amorphous In-Ga-Zn oxide (In:Ga:Zn = 4:1:1), O atom (neighbours Ga at 1.89 Å (which has 4 O), Zn at 2.08 Å (4 O), In at 2.14 Å (6 O), In at 2.40 Å (6 O)), defect-free, quenched sample 3, 1 eV broadening, energy scale calibrated to ZnO's measured peak by LAK with a full core hole on r²SCAN geometries (remark: not checked against measurements; a learned potential made the glass) => σ_peak (O K-edge absorption, 1st of 2 peaks) 1.48 Mb, absolute height of the 2nd of 2 peaks in the oxygen K-edge absorption spectrum 0.50 Mb
a-InGaZnO4 (cooling rate 270 K/ps), O atom (of a hydroxyl; neighbours Ga at 1.85 Å (which has 4 O), In at 2.21 Å (5 O); H at 0.967 Å; 0.97 Å from the defect) at interstitial H (charge +1; as a hydroxyl; nearest metals Ga at 2.5 Å, In at 2.7 Å, Zn at 3.0 Å, In at 3.2 Å and Ga at 3.6 Å), broadened by 1 eV, energy scale aligned to the experimental peak of ZnO by LAK with a full core hole on r²SCAN geometries (remark: not checked against measurements; a learned potential made the glass) => σ_peak (O K-edge absorption, 1st of 2 peaks) 1.20 Mb, absolute height of the 2nd of 2 peaks in the oxygen K-edge absorption spectrum 1.00 Mb